First-principles data

| Compound | Space group | System | Theory | Remark | Result |
|---|---|---|---|---|---|
| orthorhombic Cu5 Pt1 Sc6 | Cmmm | - | PET-OMat-S (machine-learned potential) | - | ΔE_f -0.5 eV/atom |
| monoclinic Au3 Mg1 Zn4(010) surface | C2/m | 7.3-Å-thick slab | BEEF-vdW | doubtful | electronic DOS in a window of about ±0.2 eV centered on the Fermi energy 0.335 states/eV per atom |
| tetragonal ordered In0.8Ga0.2As(100) surface | I-4 | 14.2-Å-thick slab | MS0 | doubtful: it includes the strain energy of another functional's geometry | γ_surf 0.8 J/m² |
| V4AgGaC2 | P-6m2 | - | DFT-PBEsol | - | lowest optical phonon frequency at Γ (imaginary shown as negative) 81.77 cm-1 |